Computed values

| compound | space group | system | theory | result |
|---|---|---|---|---|
| Hf4AuZnC2 | P-6m2 | - | HSE06 hybrid DFT | DOS near E_F (about ±0.2 eV) 0.409 states/eV per atom |
| intermetallic V4Mo | - | thin film exposing the (0001) face, thickness ≈ 9 Å, indexed as {111} in the underlying cubic cell, Ta substituted for the outermost V | vdW-DF3-opt1 | DOS near E_F (about ±0.2 eV) 1.544 states/eV per atom |
| La3Pt2NiZnSn2 | Amm2 | - | r2SCAN+rVV10 | DOS near E_F (about ±0.2 eV) 0.598 states/eV per atom |
| USbS (100) | P4/nmm, tetragonal | thickness t = 4.0 Å | PBEsol+SOC | DOS near E_F (about ±0.2 eV) 1.684 states/eV per atom; largest single-site spin moment (m_max) 2.181 Bohr magnetons; maximum absolute m_orb over all atomic sites 2.690 Bohr magnetons |